Calculated properties

* amorphous Ga-Zn oxide (Ga:Zn = 1:5), Ga atom (neighbours O at 1.83, 1.84 and 1.86 Å; H at 1.60 Å; nearest metal Zn at 2.89 Å; 1.6 Å from the defect) at an O vacancy holding one H (charge +1; as H on metal; the missing O was bonded to 1 Ga and 3 Zn; nearest metals Ga at 1.8 Å, Zn at 2.0 Å, Zn at 2.5 Å, Zn at 2.7 Å and Ga at 3.2 Å): r2SCAN meta-GGA (remark: such values missed their lab check; a learned potential made the glass) nuclear quadrupole coupling constant C_Q of ⁷¹Ga 14.5 MHz, EFG asymmetry parameter η 0.83
* amorphous InGaZnO_x (In/Ga/Zn molar ratio 1/2/1), Ga atom (bonded to 4 O; 3.78 Å from the defect) at an O vacancy (charge +2; the missing O was bonded to 1 In and 2 Ga; nearest metals Ga at 2.1 Å, Ga at 2.3 Å, In at 3.2 Å, In at 3.4 Å and Ga at 3.5 Å): HSE06 on r2SCAN geometries (remark: such values missed their lab check; a learned potential made the glass; the structure isn't a minimum in HSE06; includes a lasting rearrangement of the glass) nuclear quadrupole coupling constant C_Q of ⁷¹Ga 16.1 MHz